| Compound | Space group | Method | Compression modulus [GPa] |
|---|---|---|---|
| HfZr₂Ga₃Al₆ | Fmmm, no. 69 | MACE-MPA-0 (machine-learned potential) | 101 |
| AgMg2GaSe4 | I-42m | DFT (PBEsol) | 53 |
| ZnWSe₄ | C2/c, no. 15 | rVV10 | 31 |
| ZrTiZn₁₀ | C2/m, no. 12 | HSE06 hybrid DFT | 90 |
| Ti₅Ru | Cmmm, no. 65 | PET-OMat-S (machine-learned potential) | 125 |
| InGa₃Te₃S | P3m1, no. 156 | PET-OMAD-S+D3(BJ) (machine-learned potential) | 35 |
| La₂Co₄B₂SiGe | Amm2, no. 38 | PET-OMat-S (machine-learned potential) | 114 |
| BaScGeF | P4/nmm, no. 129 | DFT (PBEsol) | 44 |
| Zr4N2SbS | P-6m2 | SevenNet-0 (machine-learned potential) | 142 |
| Na₂YAgI₆ | R3, no. 146 | DFT (PBEsol) | 11 |
| IrRh | P6̄m2, no. 187 | r2SCAN meta-GGA | 330 |
| MgY3O | Pm-3m | MACE-MPA-0 (machine-learned potential) | 73 |